When CaLaCu [Cmcm] is calculated with PBEsol (remark: without LO-TO splitting), the maximum zone-center phonon frequency (no LO-TO splitting) is 158 cm⁻¹. We ran GAM on CdZnSn2Sb4 [I-4] (at 4.5 GPa) and found that its volume per atom is 32.7 Å³ per atom. When LiAg$_{5}$Sb$_{2}$O$_{8}$ [P$\bar{4}$] is calculated with HSE06 (remark: doubtful), the theoretical E$_{g}$ is 1.21 eV. When NbTe$_{2}$ [P6$_{3}$/mmc] is calculated with HSE06+D3(BJ), the N(E) within ~0.4 eV of E$_{F}$ is 0.485 states/eV per atom.